First-principles data

Compound  System  Method  Result
gaseous SnH(NMe2)2⁻  singlet, anion of: bis(dimethylamido)hydridotin  ωB97X-D3(BJ)  Sn-H distance (center to ligand) 1.823 Å; shortest Sn-N distance (center to ligand) 2.122 Å; longest Sn-N distance (center to ligand) 2.143 Å; smallest H-Sn-N angle 91 degrees; largest H-Sn-N angle 97 degrees; N-Sn-N angle 91 degrees
gaseous SnHMe2⁺  singlet, cation of: hydridodimethyltin  ωB97X-D3(BJ)  Sn-H distance (center to ligand) 1.691 Å; Sn-C distance (center to ligand) 2.095 Å; C-Sn-C angle 124 degrees; C-Sn-H angle 118 degrees
gaseous SnH2(NH3)  name: amminedihydridotin  ωB97X-D3(BJ)  Sn-H distance (center to ligand) 1.771 Å; Sn-N distance 2.388 Å; H-Sn-H angle 92 degrees; H-Sn-N angle 84 degrees
gaseous SnH2Et⁺  singlet, cation of: ethyldihydridotin  ωB97X-D3(BJ)  Sn-H distance (center to ligand) 1.688 Å; Sn-C distance (center to ligand) 2.105 Å; smallest C-Sn-H angle 121 degrees; largest C-Sn-H angle 123 degrees; H-Sn-H angle 116 degrees
gaseous SnH2(tBu)⁺  singlet, cation of: (tert-butyl)dihydridotin  ωB97X-D3(BJ)  Sn-H distance (center to ligand) 1.696 Å; Sn-C distance (center to ligand) 2.136 Å; C-Sn-H angle 123 degrees; H-Sn-H angle 114 degrees
gaseous SnHBr3  name: tribromohydridotin  ωB97X-D3(BJ)  Sn-H distance 1.687 Å; Sn-Br distance (center to ligand) 2.432 Å; Br-Sn-Br angle 108 degrees; Br-Sn-H angle 111 degrees